Simulation summary

When Ba3MnSb2O9 (P-3m1) is calculated with r2SCAN+U, the Curie–Weiss temperature is -111 K.

We ran r2SCAN on Ta2Co3Ir3 (Pmmm) and found that its plasma frequency is 3.00 eV, its root mean square (RMS) electron velocity on the Fermi surface is 2.89 ×10⁵ m/s, its product of resistivity and mean free path is 17.5 ×10⁻¹⁶ Ω m², its min. plasma freq. is 1.61 eV, its plasma frequency along the direction where it is highest is 3.55 eV and its resistivity × MFP along the best axis is 13.1 ×10⁻¹⁶ Ω m².

We ran r2SCAN on Sc2ZrAl (I-4m2) and found that its spectral reflectance R(λ) at 450 nm is 56 %, its spectral reflectance R(λ) at 550 nm is 59 %, its spectral reflectance R(λ) at 633 nm is 60 % and its spectral reflectance R(λ) at 650 nm is 60 %.

When MoSb4O12 (I4/mmm) is calculated with r2SCAN+U shifted to the HSE06 gap, the calculated offset of the absorption onset above the band gap is 0.37 eV, the direct-transition absorption onset at α = 10 × 10⁴ cm⁻¹ is 3.56 eV, the direct optical absorption coefficient α at λ = 589 nm is 0.00 per μm and the ideal PCE at 0.5 μm absorber thickness (direct transitions only) is 5.8 %.

We ran r2SCAN on La2Y2Au3 (I2_13) and found that its density of states at the Fermi energy including spin-orbit interaction is 1.09 per eV per atom.

We ran r2SCAN+U+rVV10 on Rb2NaCrBr6 (Fm-3m) and found that its electron effective mass m* is 1.30 m_e.

We ran HSE06 on Ba2SrSb2 (P4/mbm) and found that its calculated band gap E_g is 0.00 eV.

We ran r2SCAN on ZnVAsO6 (P-31c) and found that its ab-plane effective electron mass is 0.79 m_e and its effective electron mass in the c direction is 8.2 m_e.